First-principles data

Calculations on the band of the O-H stretch of hydrogen-bonded OH bonded to Si (one mode per cell) at the reacting site after the step O-H* + Ir(EtCp)(cod) → O-Ir(cod)* + EtCpH (cod = 1,5-cyclooctadiene) on SiO<sub>2</sub>(101) (α-cristobalite, 4.9 single silanols/nm²) (simulation cell of 1.6 nm²) with DFT-PBEsol (remark: not checked against measurements; another conformer than in r2SCAN+rVV10; the product may have lower forms) yield an infrared intensity I<sub>⊥</sub> (per cell, field perpendicular to the surface plane) of 43 km/mol.
With r²SCAN+rVV10, we obtain for calcium-doped HfO<sub>2</sub> in the polar Pca2_1 phase, Ca on 6.25% of cation sites with compensating V_O on 3.12% of O sites ((001) layer under equibiaxial strain of 0%, one Hf<sub>30</sub>Ca<sub>2</sub>O<sub>62</sub> special quasi-random cell, domain-wall-free switching with interchange of spacer and polar sublayers) (remark: not checked against measurements) an energy barrier for polarization reversal of 71.5 meV per formula unit, a total energy change on polarization reversal with the dopant configuration frozen of 44.2 meV per formula unit and a ½ΔP on switching, c-axis component of 47.0 μC cm⁻².